Calculated properties

rev-vdW-DF2 predicts that RuHOF3* → RuOF3* + H* on Ru(0001) (remark: this method puts whole depositions too far uphill) has an energy of reaction with all species adsorbed separately of -0.43 eV.
rev-vdW-DF2//r²SCAN+rVV10 gives the reaction MoO2Cl2 → MoO2Cl* + Cl* at a full inhibitor layer of pivalic acid (bound by tBuCOOH → C5H9O* + O* + ½ H2; 2.6 per nm²) on bare molybdenum(110) (1.54 nm² cell) (remark: not checked against measurements) an E(adsorbed products) − E(separated reactants) of -0.98 eV.